Calculated properties

perovskite (SrTiO₃)_4 containing 1 substitutional Hf at Ti positions, (110) layer biaxially strained by 0%, P1 space group, pseudocubic a axis no longer than b / DFT (PBEsol) (remark: not checked against measurements; for one orientation of the dopants; omits the quantum motion that keeps real SrTiO3 non-polar; includes local shifts around the defects) / average polar displacement of Ti along a: 0.057 angstrom / polar displacement parallel to b averaged over titanium sites: 0.058 angstrom / average Ti polar off-centering along c: 0.075 angstrom
perovskite polymorph of SrTiO₃, (110) film clamped to the lattice of LaNiO3, space group Imm2, pseudocubic axes a ≤ b / DFT (PBEsol) (remark: not checked against measurements; functionals disagree on whether it's polar; omits the quantum motion that keeps real SrTiO3 non-polar) / average polar displacement of Ti along a: 0.037 angstrom / polar displacement parallel to b averaged over titanium sites: 0.037 angstrom / average Ti polar off-centering along c: 0.000 angstrom